We ran PET-OMat-S (machine-learned potential) on HfPbO4 [P-4m2] and found that its volume is 12 Å³ per atom.
When MnGe2 [#140] is calculated with CHGNet 0.3.0 (machine-learned potential) (remark: without LO-TO splitting), the highest zone-center phonon frequency is 164 cm⁻¹.
When YIn3Sc4N8 [#6] is calculated with MACE-MPA-0 (machine-learned potential), the lowest optical phonon at the zone centre (negative if imaginary) is 86.04 cm⁻¹.
We ran DFT (LDA) on CsMnBi [P4/nmm] and found that its net magnetic moment is 0.0 μB per atom.
When Au3Ge [#225] (under 15 GPa pressure) is calculated with rVV10, the volume is 17 Å³ per atom.
When PbSi5C6 [#156] ((10-10) in-plane biaxial strain of +0.8%) is calculated with DFT-PBE, the computed smallest direct gap is 0.860 eV.
We ran DFT-PBE on CoFeMn [#107] (uniaxial strain ε = -1% along [100]) and found that its net magnetic moment is 2.1 μB per atom.
When CoFe7 [#10] is calculated with DFT-PBEsol, the shortest distance from Co to its first shell of neighbours is 2.417 Å and the longest distance from Co to its first shell of neighbours is 2.420 Å.
We ran DFT (r2SCAN) on CdPb3Se4 [#12] ((100) in-plane biaxial strain of +1.5%) and found that its hole mass (harmonic mean over directions) is 0.257 m_e, its energy relative to the unstrained cell is 2.655 meV/atom and its mean in-plane stress, positive in tension is 1.056 GPa.
We ran DFT-PBEsol on WHfN2 [#174] (remark: doubtful: it includes the strain energy of another functional's geometry) and found that its formation energy is -1.2 eV per atom.
When CuSr2O3 [#71] is calculated with PBE+D3, the density of states within about 0.2 eV of the Fermi level is 0.121 states/eV per atom.
When PtAg2NiSi4 [Pm] is calculated with MACE-MPA-0 (machine-learned potential), the volume is 17 Å³ per atom.